First-principles data

Q: What does DFT-PBEsol give for the (100) KGdPdO3 surface in C2/m, monoclinic (18.8 Å thick film)?
A: The mean nearest-neighbour (NN) spacing is 2.157 Å, the film thickness measured between the outermost atomic centers is 16.71 Å and the separation of the closest pair of atoms is 1.955 Å.